DFT results

LuCuAl (P31m), neutral Al antisite on the Lu site, supercell size: 27 atoms | AM05 | density of electronic states g(E) within roughly 0.4 eV on either side of the Fermi level: 0.482 states/eV per atom
Hf3Ta4C7 (C2/m) | r2SCAN+SOC | density of electronic states g(E) within roughly 0.4 eV on either side of the Fermi level: 0.228 states/eV per atom
La4AlIn3O4 (I4mm) | PBEsol | density of electronic states g(E) within roughly 0.4 eV on either side of the Fermi level: 0.440 states/eV per atom | mixing enthalpy with respect to P4/nmm LaInO and P4/nmm LaAlO: 1.791 meV/atom
La6PtZn5 (C2/m), neutral vacant Zn site (next to 8 La, 2 Pt and 4 Zn), supercell size: 36 atoms | AM05 | density of electronic states g(E) within roughly 0.4 eV on either side of the Fermi level: 0.912 states/eV per atom